Compound  Space group  Theory  Magnetization M [μ_B/atom]
Pt2ThS4  I41/a  r²SCAN+D4  0.0
Mn3Ni5Sn4  P-3m1  r2SCAN meta-GGA  0.0